1. VSiP [C2/m]: r2SCAN modulus of rigidity (G) 179 GPa, Young's modulus 403 GPa, Poisson's coefficient ν 0.13, ρ 4.97 g/cm3, bulk modulus B 179 GPa, universal anisotropy index A^U 0.07
2. CaPd₄ [I4/m]: r2SCAN modulus of rigidity (G) 40.8 GPa, Young's modulus 110 GPa, Poisson's coefficient ν 0.35, ρ 9.27 g/cm3, bulk modulus B 118 GPa, universal anisotropy index A^U 1.1
3. BaScO₂F [P4/mmm]: r2SCAN modulus of rigidity (G) 80.2 GPa, Young's modulus 199 GPa, Poisson's coefficient ν 0.24, ρ 5.37 g/cm3, bulk modulus B 128 GPa, universal anisotropy index A^U 0.16
4. LiHgPO4 [P-421m]: r2SCAN modulus of rigidity (G) 29.6 GPa, Young's modulus 79.7 GPa, Poisson's coefficient ν 0.35, ρ 5.86 g/cm3, bulk modulus B 78.9 GPa, universal anisotropy index A^U 1.4
5. Nb3V2B6 [Cmmm]: r2SCAN modulus of rigidity (G) 220 GPa, Young's modulus 523 GPa, Poisson's coefficient ν 0.19, ρ 6.73 g/cm3, bulk modulus B 281 GPa, universal anisotropy index A^U 0.10
6. Sr3IrN3 [P63/m]: r2SCAN modulus of rigidity (G) 39.9 GPa, Young's modulus 101 GPa, Poisson's coefficient ν 0.27, ρ 6.08 g/cm3, bulk modulus B 73.2 GPa, universal anisotropy index A^U 0.11
7. AgCuFeF6 [C2/c]: r²SCAN+U modulus of rigidity (G) 15.6 GPa, Young's modulus 42.2 GPa, Poisson's coefficient ν 0.35, ρ 4.57 g/cm3, bulk modulus B 41.8 GPa, universal anisotropy index A^U 1.2
8. BaSr₂Al₅ [P6₃/mmc]: r2SCAN modulus of rigidity (G) 29.7 GPa, Young's modulus 71.9 GPa, Poisson's coefficient ν 0.21, ρ 3.41 g/cm3, bulk modulus B 41.3 GPa, universal anisotropy index A^U 0.03
9. BiAlRhO₆ [P-31c]: r2SCAN modulus of rigidity (G) 94.7 GPa, Young's modulus 235 GPa, Poisson's coefficient ν 0.24, ρ 7.30 g/cm3, bulk modulus B 145 GPa, universal anisotropy index A^U 0.42
10. LaGa3 [P63/mmc]: r2SCAN modulus of rigidity (G) 43.7 GPa, Young's modulus 108 GPa, Poisson's coefficient ν 0.24, ρ 6.68 g/cm3, bulk modulus B 69.3 GPa, universal anisotropy index A^U 0.29
11. Sr₂Pd₃ [Immm]: r2SCAN modulus of rigidity (G) 25.1 GPa, Young's modulus 67.0 GPa, Poisson's coefficient ν 0.33, ρ 7.04 g/cm3, bulk modulus B 66.1 GPa, universal anisotropy index A^U 1.1
12. ScRh₃Si₇ [R-3c]: r2SCAN modulus of rigidity (G) 105 GPa, Young's modulus 262 GPa, Poisson's coefficient ν 0.25, ρ 5.69 g/cm3, bulk modulus B 173 GPa, universal anisotropy index A^U 0.02; vs experiment: density = 5.706 g/cm³ (from lattice constants, X-ray diffraction)
13. Zn₂GeS₄ [I-42m]: r2SCAN modulus of rigidity (G) 27.5 GPa, Young's modulus 69.1 GPa, Poisson's coefficient ν 0.26, ρ 3.70 g/cm3, bulk modulus B 47.1 GPa, universal anisotropy index A^U 1.2
14. Zr₂MnRh [P4/mmm]: r2SCAN modulus of rigidity (G) 43.3 GPa, Young's modulus 116 GPa, Poisson's coefficient ν 0.33, ρ 7.88 g/cm3, bulk modulus B 116 GPa, universal anisotropy index A^U 0.45
15. V₃CrC [C2/m]: r2SCAN modulus of rigidity (G) 116 GPa, Young's modulus 286 GPa, Poisson's coefficient ν 0.24, ρ 6.21 g/cm3, bulk modulus B 182 GPa, universal anisotropy index A^U 0.27
16. Rh₂Ge₃ [C2/m]: r2SCAN modulus of rigidity (G) 62.5 GPa, Young's modulus 163 GPa, Poisson's coefficient ν 0.31, ρ 8.70 g/cm3, bulk modulus B 134 GPa, universal anisotropy index A^U 1.8
17. ScAu [P2₁/m]: r2SCAN modulus of rigidity (G) 26.7 GPa, Young's modulus 73.8 GPa, Poisson's coefficient ν 0.38, ρ 10.1 g/cm3, bulk modulus B 95.3 GPa, universal anisotropy index A^U 5.0
18. hexagonal Sc3In [P63/mmc]: r2SCAN modulus of rigidity (G) 42.7 GPa, Young's modulus 106 GPa, Poisson's coefficient ν 0.24, ρ 4.48 g/cm3, bulk modulus B 67.5 GPa, universal anisotropy index A^U 0.08; vs experiment: density = 4.38 g/cm³ (hexagonal)
19. lithium aluminium amide [P2₁/c]: r²SCAN+rVV10 modulus of rigidity (G) 9.5 GPa, Young's modulus 24.0 GPa, Poisson's coefficient ν 0.25, ρ 1.39 g/cm3, bulk modulus B 16.3 GPa, universal anisotropy index A^U 0.94
20. Ba₅Sm₈Mn₄O₂₁ [I4/m]: r²SCAN+U modulus of rigidity (G) 56.9 GPa, Young's modulus 147 GPa, Poisson's coefficient ν 0.30, ρ 6.98 g/cm3, bulk modulus B 119 GPa, universal anisotropy index A^U 0.29
21. β-HfNBr [R-3m]: r²SCAN+rVV10 modulus of rigidity (G) 27.1 GPa, Young's modulus 70.4 GPa, Poisson's coefficient ν 0.30, ρ 8.23 g/cm3, bulk modulus B 43.0 GPa, universal anisotropy index A^U 5.3
22. NiRhAs [P4/nmm]: r2SCAN modulus of rigidity (G) 71.3 GPa, Young's modulus 192 GPa, Poisson's coefficient ν 0.35, ρ 10 g/cm3, bulk modulus B 205 GPa, universal anisotropy index A^U 0.20; vs experiment: density = 10.19 g/cm³ (zaccariniite, Cu2Sb type, calculated from X-ray cell)
23. Sc₅Pt₄Cu [P4/mmm]: r2SCAN modulus of rigidity (G) 46.1 GPa, Young's modulus 124 GPa, Poisson's coefficient ν 0.35, ρ 10.1 g/cm3, bulk modulus B 137 GPa, universal anisotropy index A^U 0.22
24. Ca₃PdP₂ [Pnma]: r2SCAN modulus of rigidity (G) 32.8 GPa, Young's modulus 82.6 GPa, Poisson's coefficient ν 0.26, ρ 3.53 g/cm3, bulk modulus B 55.4 GPa, universal anisotropy index A^U 0.43